| compound | symmetry | theory | result |
|---|---|---|---|
| MgZrSe2 (magnesium zirconium selenide) | P63/mmc, No. 194 | PBEsol | elastic modulus C13 65.80 GPa; elastic modulus C33 166.8 GPa; elastic modulus C44 65.18 GPa; isotropic Poisson ratio (VRH) 0.253; polycrystalline longitudinal sound velocity 5.295 km/s; speed of sound (shear waves, polycrystal) 3.046 km/s |
| V5RuFe4 | P4/mmm | PBEsol | elastic modulus C13 201.3 GPa; elastic modulus C33 296.5 GPa; elastic modulus C44 81.63 GPa; max. atomic spin moment ms 1.125 Bohr magnetons; isotropic Poisson ratio (VRH) 0.367; polycrystalline longitudinal sound velocity 6.386 km/s |
| intermetallic V2NiCu | P4/mmm, No. 123 | PBEsol | elastic modulus C13 172.5 GPa; elastic modulus C33 274.1 GPa; elastic modulus C44 136.7 GPa; isotropic Poisson ratio (VRH) 0.341; polycrystalline longitudinal sound velocity 6.194 km/s; speed of sound (shear waves, polycrystal) 3.045 km/s |
| intermetallic WNi2 | P6/mmm, No. 191 | PBEsol | elastic modulus C13 142.2 GPa; elastic modulus C33 579.3 GPa; elastic modulus C44 72.98 GPa; isotropic Poisson ratio (VRH) 0.325; polycrystalline longitudinal sound velocity 5.555 km/s; speed of sound (shear waves, polycrystal) 2.832 km/s |